1. ZnAlAsS in Pmn21: the study of doping limits (r²SCAN, against HSE06's band edges) lowest Fermi level attainable by p-type doping, referenced to the VBM 0.31 eV, CBM energy minus n-type Fermi-level pinning energy 0.80 eV, lower of the n-type and p-type doping limits 0.31 eV
2. Pr-Rh-Zn compound PrRh₂Zn₄ in P4₂/mnm, #136: r²SCAN (remark: 4f moments left out) total magnetic moment per atom 0.00 μB/atom
3. Zr4Zn2O in C2/m: r²SCAN volume 17.5 Å3/atom
4. V-Mn-Ga compound V₆MnGa in R3̄m, #166, (112̄0) surface, slab: large: r²SCAN hydrogen adsorption energy calculated with the r²SCAN functional -1.10 eV, sulfur adsorption energy calculated with the r²SCAN functional -3.38 eV, E_ads(H) − E_ads(S) (r2SCAN) 2.28 eV